With HSEsol, we obtain for Mg2Cd4Se3S2Te (#8) (remark: doubtful: it includes the strain energy of another functional's geometry) an enthalpy of mixing ΔH_mix from the Cm end members Mg2Cd4Se5Te and Mg2Cd4S5Te of -1.557 meV atom⁻¹.